Simulation summary

| crystal | symmetry | case | functional | remark | sum of effective vacancy formation and migration energies for Sc vacancy diffusion along b at 300 °C [eV] | total effective activation energy Qb for diffusion parallel to the b axis by the Sc antisite/vacancy defect pair at 300 °C, sum of formation and migration terms [eV] | apparent activation energy for b-axis diffusion at 300 °C, Sc interstitial mechanism, formation plus migration [eV] |
|---|---|---|---|---|---|---|---|
| orthorhombic scandium monosilicide (ScSi) | Cmcm, #63 | 0.2 at.% excess Si | PBEsol + dilute-defect thermodynamics | the same calculation in r2SCAN missed its lab check on diffusion in compounds | 3.77 | 12.80 | 8.53 |